formula	space group	functional	mass per unit volume [g cm⁻³]	formation energy with respect to competing phases [meV atom⁻¹]	cohesion energy [eV per atom]	density of states at the Fermi energy [per eV per atom]
EuNi2Sb2	I4/mmm	r²SCAN	8.30	24	3.91	0.56